r2SCAN+rVV10 predicts that a surface O atom (bonded to H and Ga, and to Zr of the adsorbate; donating an H bond to O; 0.5 Å below the adsorbate-free surface's top heavy atom) beside reacted ZrCp(NMe2)3 (turned into C11H24N3Zr (with H from the slab, on Ga and O)) on OH-terminated amorphous InGaZnO4 (6.9 OH nm⁻²) (adsorption density 0.86 nm⁻²) (remark: one small patch, and a learned potential made the glass; the surface is metastable, as it has a lower form; other products may be lower) has a bond length O-H of 0.97 Å, a bond length O-Ga of 2.03 Å, a bond length O-Zr (to the adsorbate) of 2.12 Å and a hydrogen-bond length from H to its acceptor (donated to O) of 1.98 Å.
r2SCAN+rVV10 gives a surface O atom (bonded to H and 2 Al, and to Ge of the adsorbate; donating 2 H bonds to O; 0.1 Å above the adsorbate-free surface's top heavy atom) beside intact adsorbed GeCl2 on hydroxylated α-Al2O3(0001) slab carrying 15.3 bridging OH groups per square nanometer of surface (adsorption density 0.73 nm⁻²) a bond length O-H of 0.99 Å, a shortest bond length O-Al of 1.91 Å, a longest bond length O-Al of 2.16 Å, a bond length O-Ge (to the adsorbate) of 2.05 Å and a shortest hydrogen-bond length from H to its acceptor (donated to O) of 1.98 Å.
r2SCAN+rVV10 gives an O atom (bonded to H and C) of intact adsorbed acetic acid on bare NiAl(110) (coverage 1.08 per nm²) (remark: at best metastable, as a reacted form is lower) a bond length O-H of 1.01 Å, a bond length O-C of 1.30 Å and a height above the adsorbate-free surface's top heavy atom of 2.9 Å.
r2SCAN+rVV10 gives a surface O atom (bonded to H and Si, and to Hf of the adsorbate; 0.7 Å below the adsorbate-free surface's top heavy atom) beside the adsorbed product of the step O-H* + O-Hf(OH)3* → (O)2Hf(OH)2* + H2O (earlier: HfCl4 binds at O-H and loses Cl as HCl, then H2O replaces the grafted group's Cl with OH, releasing HCl (three times)) on OH-terminated amorphous SiO2 (4.1 OH nm⁻²) (adsorption density 0.69 nm⁻²) (remark: one small patch, and a learned potential made the glass; the surface is metastable, as it has a lower form; the product may have lower forms) a bond length O-H of 0.97 Å, a bond length O-Si of 1.66 Å and a bond length O-Hf (to the adsorbate) of 2.24 Å.
r2SCAN+rVV10 predicts that a surface O atom (bonded to H and Si; accepting an H bond from O, donating an H bond to O; level with the surface's top heavy atom; one of 12 alike) of 4H-SiC(0001) surface functionalized with one OH at each top-layer Si site (remark: an idealized termination) has a bond length O-H of 0.97 Å, a bond length O-Si of 1.65 Å, a hydrogen-bond length from H to its acceptor (donated to O) of 2.14 Å and a hydrogen-bond length from H to its acceptor (accepted from O) of 2.15 Å.
r2SCAN+rVV10 gives an O atom (in OH; bonded to H, and to 2 Hf of the surface) of reacted acetic acid (split into C2H3O (on Hf and O) and OH (on Hf)) on bare monoclinic HfO2(001) (coverage 0.95 per nm²) (remark: the surface is metastable, as it has a lower form; other products may be lower) a bond length O-H of 0.96 Å, a shortest bond length O-Hf (to the surface) of 2.11 Å, a longest bond length O-Hf (to the surface) of 2.17 Å and a height above the adsorbate-free surface's top heavy atom of 0.3 Å.
r2SCAN+rVV10 gives a surface O atom (bonded to H and Ga, and to Hf of the adsorbate; 0.3 Å below the adsorbate-free surface's top heavy atom) beside the adsorbed product of the step O-H* + Hf(NMe2)4 → O-Hf(NMe2)3* + HNMe2 on hydroxylated β-Ga2O3(010) (5.8 terminal OH/nm², 5.8 bridging OH/nm²) (adsorption density 0.73 nm⁻²) (remark: the product may have lower forms) a bond length O-H of 0.96 Å, a bond length O-Ga of 1.87 Å and a bond length O-Hf (to the adsorbate) of 2.14 Å.
r2SCAN+rVV10 gives an O atom (bonded to H and C, and to 2 Mo of the surface) of intact adsorbed EtOH on bare Mo(110) (coverage 0.89 per nm²) a bond length O-H of 0.97 Å, a bond length O-C of 1.47 Å, a shortest bond length O-Mo (to the surface) of 2.36 Å, a longest bond length O-Mo (to the surface) of 2.39 Å and a height above the adsorbate-free surface's top heavy atom of 2.0 Å.
r2SCAN+rVV10 gives a surface O atom (bonded to H and Si; 0.4 Å below the surface's top heavy atom) of amorphous Si2N2O with 1.7 NH2, 3.4 OH and 3.4 NH per nm² (remark: one small patch, and a learned potential made the glass; the surface is metastable, as it has a lower form) a bond length O-H of 0.96 Å and a bond length O-Si of 1.62 Å.
r2SCAN+rVV10 predicts that a surface O atom (bonded to H and Zn, and to Al of the adsorbate; donating an H bond to O; 0.6 Å above the adsorbate-free surface's top heavy atom; one of 2 alike) beside reacted AlMe2Cl (split into C2H6Al (on O) and Cl (on Zn)) on ZnO(0001) (wurtzite, hydroxylated, 5.6 bridging OH/nm²) (adsorption density 0.92 nm⁻²) (remark: the slab has an unscreened polarization field; other products may be lower) has a bond length O-H of 0.98 Å, a bond length O-Zn of 1.98 Å, a bond length O-Al (to the adsorbate) of 1.81 Å and a hydrogen-bond length from H to its acceptor (donated to O) of 1.89 Å.
r2SCAN+rVV10 gives an O atom (bonded to H and C, and to Ti of the surface) of intact adsorbed acetylacetone (enol) on bare (001) surface of C54-TiSi2 (adsorption density 0.64 nm⁻²) (remark: the thin slab distorts; the surface is metastable, as it has a lower form) a bond length O-H of 0.97 Å, a bond length O-C of 1.54 Å, a bond length O-Ti (to the surface) of 2.15 Å and a height above the adsorbate-free surface's top heavy atom of 2.0 Å.
r2SCAN+rVV10 gives an O atom (bonded to H and C, and to Cu of the surface) of intact adsorbed BuOH on adsorbate-free Cu (111) facet (adsorption density 1.14 nm⁻²) a bond length O-H of 0.97 Å, a bond length O-C of 1.45 Å, a bond length O-Cu (to the surface) of 2.17 Å and a height above the adsorbate-free surface's top heavy atom of 2.3 Å.
r2SCAN+rVV10 gives a surface O atom (bonded to H and 3 Zr; donating an H bond to O; 1.3 Å below the adsorbate-free surface's top heavy atom) beside reacted tBuCOOH (split into C5H9O2 (on Zr) and H (on O)) on hydroxyl-covered monoclinic ZrO2(-111) with a bridging OH density of 4.5 × 10¹⁴ cm⁻² (adsorption density 0.75 nm⁻²) (remark: other products may be lower) a bond length O-H of 0.97 Å, a shortest bond length O-Zr of 2.19 Å, a longest bond length O-Zr of 2.31 Å and a hydrogen-bond length from H to its acceptor (donated to O) of 1.89 Å.
r2SCAN+rVV10 gives an O atom (bonded to H and C, and to Si of the surface) of intact adsorbed EtOH on NiSi(010) (clean surface, Pnma indexing, b = shortest axis) (adsorption density 0.89 nm⁻²) (remark: the thin slab distorts; the surface is metastable, as it has a lower form) a bond length O-H of 1.01 Å, a bond length O-C of 1.48 Å, a bond length O-Si (to the surface) of 1.85 Å and a height above the adsorbate-free surface's top heavy atom of 1.6 Å.
r2SCAN+rVV10 predicts that an O atom (bonded to H and C, and to Si of the surface) of intact adsorbed MeOH on bare Si(100), with buckled dimers (p(2×2)) (coverage 0.85 per nm²) has a bond length O-H of 0.97 Å, a bond length O-C of 1.47 Å, a bond length O-Si (to the surface) of 1.90 Å and a height above the adsorbate-free surface's top heavy atom of 1.3 Å.
r2SCAN+rVV10 gives an O atom (bonded to H and O, and to Ru of the surface) of intact adsorbed H2O2 on bare, unpassivated (110) RuAl (adsorption density 1.00 nm⁻²) (remark: at best metastable, as a reacted form is lower) a bond length O-H of 0.97 Å, a bond length O-O of 1.48 Å, a bond length O-Ru (to the surface) of 2.22 Å and a height above the adsorbate-free surface's top heavy atom of 2.3 Å.
r2SCAN+rVV10 predicts that a surface O atom (bonded to H and Ti, and to Zn of the adsorbate; donating an H bond to O; 0.1 Å below the adsorbate-free surface's top heavy atom) beside the adsorbed product of the step O-H* + ZnEt2 → O-ZnEt* + C2H6 on hydroxylated anatase TiO2(001), with 4.7 terminal OH per nm² (coverage 0.78 per nm²) (remark: the real surface's full reconstruction is left out; the product may have lower forms) has a bond length O-H of 1.01 Å, a bond length O-Ti of 1.84 Å, a bond length O-Zn (to the adsorbate) of 2.12 Å and a hydrogen-bond length from H to its acceptor (donated to O) of 1.54 Å.
r2SCAN+rVV10 gives an O atom (in C2H4O2; bonded to H and C; accepting an H bond from O) of reacted acetic acid (inserted into a surface Ge-Si bond) on Si0.5Ge0.5(100), with OH on each dimer's Si and H on its Ge, on alternate sides of the row (coverage 0.82 per nm²) (remark: one random arrangement of the alloy; other products may be lower) a bond length O-H of 0.97 Å, a bond length O-C of 1.43 Å, a hydrogen-bond length from H to its acceptor (accepted from O) of 2.17 Å and a height above the adsorbate-free surface's top heavy atom of 0.3 Å.
r2SCAN+rVV10 gives a surface O atom (bonded to H and Sn, and to Hf of the adsorbate; 0.1 Å above the adsorbate-free surface's top heavy atom) beside the adsorbed product of the step O-H* + HfCl4 → O-HfCl3* + HCl on hydroxylated rutile SnO2(110), with 4.7 terminal OH and 4.7 bridging OH per nm² (coverage 0.78 per nm²) (remark: the product may have lower forms) a bond length O-H of 0.97 Å, a bond length O-Sn of 2.08 Å and a bond length O-Hf (to the adsorbate) of 2.15 Å.
r2SCAN+rVV10 gives an O atom (bonded to 2 H, and to Ti of the surface) of intact adsorbed H2O on bare TiN(100) (coverage 0.86 per nm²) a bond length O-H of 0.97 Å, a bond length O-Ti (to the surface) of 2.29 Å and a height above the adsorbate-free surface's top heavy atom of 2.2 Å.